Calculated properties

PET-OMAD-S (machine-learned potential) run on In5P3AsSb in Cm, neutral P vacancy (site 2 of 3), 30-atom cell, from the pure elements finished: formation enthalpy = 2.12 eV
HSE06 run on BaPt4Pd8 in C2/m, neutral Pt-on-Pd antisite (14-fold site), 26-atom cell, from the pure elements (remark: doubtful: it includes the strain energy of another functional's geometry) finished: formation enthalpy = 0.23 eV
HSE06 run on tetragonal In₄AsSb₃ in I-42m, no. 121, neutral In antisite on the Sb site (In(Sb)) (site 2 of 2), 32-atom cell, μi = μi(pure element) (remark: doubtful: it includes the strain energy of another functional's geometry) finished: formation enthalpy = 1.80 eV
HSE06 run on Pd3NiSe6 in R3, neutral Pd vacancy (site 3 of 3), 30-atom cell, from the pure elements (remark: doubtful: it includes the strain energy of another functional's geometry) finished: formation enthalpy = 1.75 eV
r²SCAN run on rhombohedral Cs₃RhF₆ in R-3, no. 148, neutral native Rh interstitial (Rhᵢ), 30-atom cell, μi = μi(pure element) finished: formation enthalpy = 4.54 eV
MS-PBEl run on hexagonal WRh₅ in P-62m, no. 189, neutral W vacancy defect (Vac(W)), 36-atom simulation cell, W-rich chemical potentials (remark: doubtful: it includes the strain energy of another functional's geometry) finished: formation enthalpy = 3.65 eV
HSE06 run on orthorhombic CdZnSeTe in I2₁2₁2₁, no. 24, neutral Se vacancy defect (Vac(Se)) (site 1 of 2), 32-atom cell, μi = μi(pure element) finished: formation enthalpy = 3.28 eV
HSE06 run on ZrIn2Ga in I4/mmm, neutral Ga vacancy, 36-atom cell, from the pure elements (remark: doubtful: it includes the strain energy of another functional's geometry) finished: formation enthalpy = 2.23 eV
PBEsol run on BeB2C2 in Pmmn, neutral B-on-C antisite (site 1 of 3), 40-atom cell, from the pure elements finished: formation enthalpy = 2.36 eV
r²SCAN run on SrCaNI in P63mc, neutral Ca vacancy, 32-atom cell, from the pure elements finished: formation enthalpy = 4.76 eV
SevenNet-0 (machine-learned potential) run on tetragonal Ni₂CuIn in I-4m2, no. 119, neutral Cu vacancy defect (Vac(Cu)), 32-atom cell, μi = μi(pure element) finished: formation enthalpy = 0.35 eV
r²SCAN run on hexagonal Mg₂Zr₃Pd₃ in P6₃/mcm, no. 193, neutral Zr antisite on the Mg site (Zr(Mg)), 32-atom cell, μi = μi(pure element) finished: formation enthalpy = 0.81 eV
r2SCAN+SOC run on hexagonal BaPt₃Cu₂ in P6/mmm, no. 191, neutral interstitial H atom (Hᵢ), 36-atom cell, μi = μi(pure element) (remark: doubtful: it includes the strain energy of another functional's geometry) finished: formation enthalpy = 0.13 eV
r²SCAN run on HgZn3S3Se in R3m, neutral Zn-on-Hg antisite, 32-atom cell, from the pure elements finished: formation enthalpy = -1.59 eV
r2SCAN+rVV10 run on Li2CoGeS4 in Pc, neutral S interstitial, 32-atom cell, from the pure elements finished: formation enthalpy = 1.52 eV
PET-OMAD-S (machine-learned potential) run on tetragonal La₂Sb in P4/nmm, no. 129, neutral Sb vacancy defect (Vac(Sb)), 24-atom simulation cell, La-rich chemical potentials finished: formation enthalpy = 0.36 eV
r²SCAN run on Mo₂Se₃Te, neutral Se antisite on the Te site (Se(Te)) in a sheet, 36-atom cell, μi = μi(pure element) finished: formation enthalpy = -0.76 eV
rev-vdW-DF2 run on hexagonal Zr₅Pb₃Te in P6₃/mcm, no. 193, neutral Zr vacancy defect (Vac(Zr)) (8-fold site), 36-atom cell, μi = μi(pure element) (remark: doubtful: it includes the strain energy of another functional's geometry) finished: formation enthalpy = 2.24 eV
MACE-MPA-0 (machine-learned potential) run on monoclinic SrCa₃Zn₈ in Cm, no. 8, neutral Zn vacancy defect (Vac(Zn)) (site 2 of 4), 36-atom cell, μi = μi(pure element) finished: formation enthalpy = 1.06 eV
rev-vdW-DF2 run on monoclinic Pt₃TeS₂Se₃ in Cm, no. 8, neutral S vacancy defect (Vac(S)) (site 2 of 2), 27-atom cell, μi = μi(pure element) (remark: doubtful: it includes the strain energy of another functional's geometry) finished: formation enthalpy = 1.67 eV
HSE06 run on tetragonal ScNb₂Si₂ in P4/mbm, no. 127, neutral Nb antisite on the Sc site (Nb(Sc)), 30-atom cell, μi = μi(pure element) (remark: doubtful: it includes the strain energy of another functional's geometry) finished: formation enthalpy = 0.08 eV
PBEsol run on orthorhombic GeSi₄C in Imm2, no. 44, neutral C vacancy defect (Vac(C)), 30-atom cell, μi = μi(pure element) finished: formation enthalpy = 0.81 eV
r²SCAN run on trigonal InAl₂P₃ in P3m1, no. 156, neutral P vacancy defect (Vac(P)) (site 4 of 6), 48-atom cell, μi = μi(pure element) (remark: doubtful) finished: formation enthalpy = 2.70 eV
r²SCAN run on Zr3Se4Te2, neutral Se vacancy (site 1 of 2) in a sheet, 27-atom cell, from the pure elements finished: formation enthalpy = 3.27 eV